Computed values

Rb4NaH5 (space group R-3m) / GW (G₀W₀@r²SCAN) / calculated band gap 5.27 eV
Sn2CuIn (space group P4/mmm), on the lattice of Ag2CuIn / hybrid DFT (HSE06) / calculated band gap 0.00 eV
barium lanthanum iodide BaLaI₅ (space group No. 15) / DFT-LDA / calculated band gap 2.22 eV
cadmium tin bromide CdSn₂Br₆ (space group No. 12) / hybrid DFT (HSE06) / calculated band gap 3.12 eV